Simulation summary

formula	system	method	remark	result
unsupported ultrathin film of rutile-phase TiO<sub>2</sub> (P42/mnm) consisting of 6 cation planes parallel to (110)	2×1 cell, bare, doped with 2 Ga for Ti and 1 O vacancy per 38 Å² cell, dopants in the second cation layer	one-shot HSE06 on r2SCAN+rVV10 orbitals and geometries	not checked against measurements; the k-mesh can miss a band edge	ionisation potential of the dopant-side surface 8.74 eV; ionization energy (IE) on the side opposite the dopants 8.34 eV
grain boundary diffusion of Zr along the Σ5 (210)[001] symmetric tilt grain boundary in fcc Rh	-	r²SCAN	this method missed its lab check	vacancy-mediated migration barrier of substitutional Zr on Rh sites along [001], as an Zr–vacancy pair 2.11 eV; vacancy-mediated migration barrier of substitutional Zr on Rh sites along [1-20], as an Zr–vacancy pair 2.41 eV; Zr interstitial/interstitialcy migration energy, [001] direction 1.76 eV; Zr interstitial/interstitialcy migration energy, [1-20] direction 2.16 eV